Simulation summary

- Bi2Sb2Se3STe2 (Pm), +2.25% shear strain between [100] and [010]: r2SCAN+rVV10 computed Eg 0.7 eV
- CsCl-type IrAl: GGA-PBEsol Hill-averaged Poisson ratio 0.323, longitudinal sound speed in the polycrystalline material 5.308 km s⁻¹, polycrystalline shear wave velocity 2.716 km s⁻¹, Debye temperature derived from elastic moduli 381.6 K
- Pb4SeTe3 (R-3m), +2.4% biaxial strain in the (0001) plane: CHGNet 0.3.0 (machine-learned potential) mean atomic volume 34 Å^3/atom
- Au2CuSn (C2/m), at 0.5 GPa: GGA-PBEsol DOS within ~0.2 eV of EF 0.274 states/eV per atom, average Fermi velocity 9.123 10⁵ m/s
- In2AlSb3 (I-4m2): GGA-PBEsol ρ 5.255 g/cc, average nearest-neighbor distance 2.751 Å, cell length a 4.530 Å, c-axis lattice parameter 19.15 Å, average Sb-site bond length (4 nearest neighbors) 2.772 Å
- MgCd2Se2Te (P3m1): GGA-PBE computed smallest direct gap 0.685 eV
- MgZn4S4Se (R3m): PET-MAD-S 1.6 (machine-learned potential) compression modulus 68 GPa
- ZrSi2N4 (Pm), -1.2% uniaxial strain along [010]: GGA-PBE (remark: doubtful) hole effective mass mh* harmonically averaged over directions 1.452 m₀